Simulation summary

Within r2SCAN, platinum monosulfide in #131 is found to have a cohesion energy of 4.84 eV atom⁻¹. Measurements on it find a cohesive energy of 4.83 eV per atom.

α-pentatantalum trisilicide (on the r2SCAN structure) was studied in RPA, where its cohesion energy equals 7.32 eV atom⁻¹.